DFT results

hybrid DFT (HSE06) predicts that RuCo2NiAl4 (space group P4/mmm) (remark: doubtful: it includes the strain energy of another functional's geometry) has a ΔEf of -0.69 eV per atom. PET-MAD-S 1.6 (machine-learned potential) predicts that In₆Mg₂N (space group Fm3̄m) has a ΔEf of 0.16 eV per atom. DFT (LDA) predicts that W3CrB4 (space group Imm2) (remark: doubtful: it includes the strain energy of another functional's geometry) has a ΔEf of -0.48 eV per atom. RPA@r²SCAN gives CaSiF6 (space group R-3) a ΔEf of -3.72 eV per atom. As measured, CaSiF6 (tetragonal) has a formation enthalpy of -2824 kJ/mol (298.15 K). DFT (PBEsol) predicts that In₇Mg (space group Fm3̄m) has a ΔEf of -0.03 eV per atom. DFT (PBEsol) predicts that Dy₂La₂Ge₂O (space group I4/mmm) has a ΔEf of -1.47 eV per atom. BEEF-vdW gives Ga₂P₂SnO₈ (space group P3̄) a ΔEf of -1.80 eV per atom. AM05 predicts that FeSc₂C₂ (space group C2/m) (remark: doubtful: it includes the strain energy of another functional's geometry) has a ΔEf of -0.41 eV per atom. r²SCAN+D3(BJ) predicts that Mg3LiCu2 (space group P4/mmm) (remark: doubtful: it includes the strain energy of another functional's geometry) has a ΔEf of -0.06 eV per atom. AM05 predicts that NbRb₂Br₆ (space group Fm3̄m) has a ΔEf of -1.53 eV per atom. DFT (PBEsol) predicts that Ni₄Zr₃ (space group I4/mmm) has a ΔEf of -0.32 eV per atom. DFT (PBEsol) gives RuSrN₃ (space group Cmcm) a ΔEf of -0.34 eV per atom. BLYP gives Al₄CoRhPt₂ (space group Cmmm) (remark: doubtful: it includes the strain energy of another functional's geometry) a ΔEf of -0.85 eV per atom. OFR2 gives TaMn2AlB4 (space group Pmmm) (remark: doubtful: it includes the strain energy of another functional's geometry) a ΔEf of -0.50 eV per atom. DFT (r2SCAN) gives MnMgCl₄ (space group P2/m) (remark: doubtful: it includes the strain energy of another functional's geometry) a ΔEf of -1.88 eV per atom. BEEF-vdW predicts that Ni₃Pt₄Cu (space group I4/mmm) has a ΔEf of -0.10 eV per atom. hybrid DFT (HSE06) gives LiNbO3-type SnZnO₃ (space group R3c) a ΔEf of -1.62 eV per atom. hybrid DFT (HSE06) gives InSbSe₂ (space group C2/m) (remark: doubtful: it includes the strain energy of another functional's geometry) a ΔEf of -0.40 eV per atom. hybrid DFT (HSE06) predicts that MnSnHfN (space group Cmcm) (remark: doubtful: it includes the strain energy of another functional's geometry) has a ΔEf of 0.47 eV per atom. DFT (PBEsol) predicts that Li₂I₃BrF₂ (space group I4mm) has a ΔEf of -1.12 eV per atom. revTPSS predicts that C₆H₆N₂OTe₂ (space group P2₁) (remark: doubtful: it includes the strain energy of another functional's geometry) has a ΔEf of 0.08 eV per atom. hybrid DFT (HSE06) predicts that Co₃Fe₄Mn (space group Pmm2) (remark: doubtful: it relaxed to a cell whose proportions differ from the given one's by over 8%) has a ΔEf of -0.24 eV per atom. SevenNet-0 (machine-learned potential) gives Sn₆AuCo (space group R3̄) a ΔEf of -0.10 eV per atom. DFT (r2SCAN) gives Pt₃Ta₂ (space group Immm) a ΔEf of -0.74 eV per atom.